Compound  System  Theory  Remark  Switching barrier [meV per 4-atom cell]
2D GeS (monolayer, SnS prototype)  ε_biaxial = +1%, homogeneous +P to −P switching, clamped cell  DFT (LDA)  not checked against measurements  86.95
an SnS-type monolayer of GeSe  at +2% strain along the zigzag axis with the other axis held, uniform polarization reversal at fixed lattice  r2SCAN+rVV10  not checked against measurements  373.05
single layer of SnS-type SnS  ε_biaxial = +1%, homogeneous +P to −P switching, clamped cell  DFT (PBEsol)  not checked against measurements  4.01
2D SnTe (monolayer, SnS prototype)  ε_biaxial = +4%, homogeneous +P to −P switching, clamped cell  DFT (r2SCAN)  not checked against measurements  72.31
an SnS-type monolayer of SnSe  uniform polarization reversal at fixed lattice  RPA@PBEsol on r2SCAN+rVV10 geometries  not checked against measurements; not at this method's own saddle  64.61